formula	symmetry	case	method	remark	result
cubic Sc$_{2}$Ir	Fd$\bar{3}$m	Hf$_\text{Sc}$ (6-fold site), 1 in 16	TM	-	electronic density of states near the Fermi level (within about 0.4 eV) 0.794 states/eV per atom
Mg2Cd3Se3Te2	R3m	(11-20) surface, 8.8 Å film	hybrid DFT (HSE06)	-	E$_{surf}$ 0.29 J m-2
hexagonal NiS	-	(10$\bar{1}$0) surface plane, 8.8 Å film	DFT (PBEsol)	-	WF 5.37 eV
rhombohedral Mo$_{7}$Cr	R$\bar{3}$m	v$_\text{Mo}^{0}$ (site 1 of 3), 32-atom cell, Cr-rich	hybrid DFT (HSE06)	doubtful: it includes the strain energy of another functional's geometry	defect formation energy 3.69 eV